First-principles data

Measurements on Cu2ZnSiS4 (Pmn21) find a band gap of 2.99 eV (wurtz-stannite, indirect, E perpendicular to c, extrapolated to 0 K). Within r²SCAN+D4, wurtz-stannite Cu2ZnSiS4 is found to have a calculated widest gap near the Fermi level of 1.849 eV and a calculated gap between filled and empty levels of 1.849 eV.